Calculated properties

PBE0-D3(BJ)//ωB97X-D3(BJ) gives the gas-phase dissociative electron attachment e⁻ + HfH3Cl → HfH3 + Cl⁻ (remark: not checked against measurements) a thermochemical threshold energy at 0 K of 2.02 eV.